## K4PbO4 (P-1)
DD-RSH-CAM with spin-orbit coupling results
computed excess of the smallest direct bandgap over the fundamental bandgap at the DD-RSH-CAM level: 0.00 eV

## K2O (C2/m)
DD-RSH-CAM results
computed excess of the smallest direct bandgap over the fundamental bandgap at the DD-RSH-CAM level: 0.27 eV

## Mg3MoN4 (Fmm2)
DD-RSH-CAM with spin-orbit coupling results
computed excess of the smallest direct bandgap over the fundamental bandgap at the DD-RSH-CAM level: 0.06 eV

## ZnBe2Si3N6 (Pm)
DD-RSH-CAM with spin-orbit coupling results
computed excess of the smallest direct bandgap over the fundamental bandgap at the DD-RSH-CAM level: 0.24 eV